Simulation summary

compound; space group; functional; onset of direct absorption at 1 per μm [eV]; calculated onset above band gap [eV]; onset of direct absorption at 10 per μm [eV]; direct absorption at 589 nm [per μm]; efficiency of an ideal solar cell 0.5 μm thick by direct absorption [%]
RbClF4; C2/c; r2SCAN shifted to the HSE06 gap; 5.80; 0.16; 6.54; 0.00; 0.0
rhombohedral Bi2AlCrO6; R3; r2SCAN+U shifted to the HSE06 gap; 4.08; 0.39; 4.42; 0.00; 0.1
orthorhombic Fr3NaBr4; Cmmm; r2SCAN shifted to the HSE06 gap+SOC; 4.54; 0.21; 5.65; 0.00; 0.0
Rb3K2TlBr6; C2/m; r2SCAN+rVV10 shifted to the HSE06 gap; 4.75; 0.00; 5.33; 0.00; 0.0